* monoclinic In2Te2BrI (Cm): r2SCAN+D3(BJ) mean atomic volume 37.8 Å^3/atom
* trigonal TiSi2O6 (P-31m): DFT-PBEsol mean atomic volume 8.6 Å^3/atom
* monoclinic Cd3HgZn2Te5Se (Cm): optPBE-vdW mean atomic volume 33.3 Å^3/atom
* tetragonal In5P4As (I-4m2): DFT-r2SCAN mean atomic volume 26.3 Å^3/atom